First-principles data

* ZnO, Zn monovacancy, charge +1, spin 3/2, about C3v symmetry, nucleus: Zn with 4 O at 1.96 to 1.98 Å, 4.84 Å from the atom with the most spin, mean of 6 alike: DD-PBE0 on HSE06 geometries (remark: the isotropic part lacks core polarization) ⁶⁷Zn Fermi contact parameter a -0.56 MHz, b(⁶⁷Zn) (hyperfine convention A∥ = a + 2b) 0.10 MHz